DFT results

rev-vdW-DF2 predicts that SiH2Cl2 adsorbed on Si-terminated RhSi(011) (MnP type, axes b < a < c) carrying 8.8 preadsorbed Cl per nm² (slab cell with a surface area of 1.58 nm²) has a Cl–Si bond length in the adsorbate of 2.06 Å and a Si–H bond length in the adsorbate of 1.48 Å.